Computed values

- hydroxylated m-HfO2(001) surface at a bridging OH coverage of 7.6 nm⁻², gain peak (mostly the O-H stretch of hydrogen-bonded OH bonded to two Hf; the lower in wavenumber of 2 such) in the infrared difference spectrum (after less before, reacting groups only, field normal to the surface, 20 cm-1 line width) of the step O-H* + (O)2HfCl2* → (O)3HfCl* + HCl (earlier: HfCl4 binds at O-H and loses Cl as HCl, then the grafted group loses Cl as HCl to another O-H; one surface proton had also moved), 1.1 nm² cell: r2SCAN+rVV10 (remark: not checked against measurements; the product may have lower forms) IR intensity increase ΔI per cell, as one line of the same peak height 3.0 km/mol
- amorphous SiO2, one HF molecule, at one cell's bottleneck, in a ring of 9 Si and 9 O atoms, centred 2.34 Å from the nearest atom of the undisturbed glass, closest contact H to O 1.68 Å: transition-state theory on r2SCAN+rVV10 (remark: not checked against measurements; a learned potential made the glass; uncertain by an order of magnitude or more; a real film may be far more permeable) log₁₀ gas permeability in mol·m/(m²·s·Pa), that cell, dilute limit, 200 °C -15.2, log₁₀ gas permeability in mol·m/(m²·s·Pa), that cell, dilute limit, 400 °C -15.1, log₁₀ gas permeability in mol·m/(m²·s·Pa), that cell, dilute limit, 900 °C -14.9